DFT results

Formula & Functional & Remark & Shift in threshold voltage [V] & Thickness added by the inserted layer [Å] & Energy relative to the crystalline oxide, normalised per cation [eV] \\
\hline
amorphous SiO$_{2}$/largely crystalline HfO$_{2}$ with a mixed oxide layer of 50% Ge and 50% Ti & r2SCAN & a learned potential made the glass & -0.120 & 2.604 & 0.274 \\
amorphous SiO$_{2}$/largely crystalline HfO$_{2}$ with a mixed oxide layer of 50% Be and 50% Ge & r2SCAN & a learned potential made the glass & 0.158 & 1.918 & 0.393 \\
amorphous SiO$_{2}$/largely crystalline HfO$_{2}$ with a mixed oxide layer of 75% Sc and 25% Gd & r2SCAN & a learned potential made the glass & -0.302 & 2.237 & 0.134 \\
amorphous SiO$_{2}$/largely crystalline HfO$_{2}$ with a mixed oxide layer of 75% Pb and 25% Cs & r2SCAN & a learned potential made the glass & -1.320 & 3.280 & -0.857 \\
amorphous SiO$_{2}$/largely crystalline HfO$_{2}$ with a mixed oxide layer of 75% Rb and 25% Ge & r2SCAN & a learned potential made the glass & -1.638 & 2.855 & -1.586 \\
amorphous SiO$_{2}$/largely crystalline HfO$_{2}$ with a mixed oxide layer of 75% Ta and 25% Y & r2SCAN & a learned potential made the glass & -0.207 & 3.146 & 0.069 \\
amorphous SiO$_{2}$/largely crystalline HfO$_{2}$ with a mixed oxide layer of 75% Ho and 25% U & r2SCAN & a learned potential made the glass & -0.225 & 2.879 & 0.042 \\
amorphous SiO$_{2}$/largely crystalline HfO$_{2}$ with a layer of Th oxide & r2SCAN & a learned potential made the glass & -0.469 & 3.160 & 0.576 \\
amorphous SiO$_{2}$/largely crystalline HfO$_{2}$ with a mixed oxide layer of 75% Nb and 25% Ca & r2SCAN & a learned potential made the glass & -0.289 & 3.049 & -0.286 \\
amorphous SiO$_{2}$/largely crystalline HfO$_{2}$ with a mixed oxide layer of 75% Sr and 25% Tc & r2SCAN & a learned potential made the glass & -0.883 & 3.328 & -0.863 \\
amorphous SiO2/largely crystalline HfO2 with an oxide layer of 75% Ga and 25% Mo & r2SCAN & a learned potential made the glass & 0.204 & 2.715 & 0.231 \\
amorphous SiO2/largely crystalline HfO2 with an oxide layer of 50% Tb and 50% Ti & r2SCAN & a learned potential made the glass & -0.234 & 2.512 & -0.095 \\
amorphous SiO$_{2}$/largely crystalline HfO$_{2}$ with a mixed oxide layer of 75% Dy and 25% Sm & r2SCAN & a learned potential made the glass & -0.396 & 2.580 & -0.099 \\
amorphous SiO$_{2}$/largely crystalline HfO$_{2}$ with a mixed oxide layer of 75% Ba and 25% Ag & r2SCAN & a learned potential made the glass & -1.365 & 2.833 & -1.152 \\
amorphous SiO$_{2}$/largely crystalline HfO$_{2}$ with a mixed oxide layer of 75% Th and 25% Ba & r2SCAN & a learned potential made the glass & -0.793 & 3.179 & 0.040 \\
amorphous SiO2/largely crystalline HfO2 with an oxide layer of 50% Al and 50% La & r2SCAN & a learned potential made the glass & -0.405 & 2.475 & -0.115 \\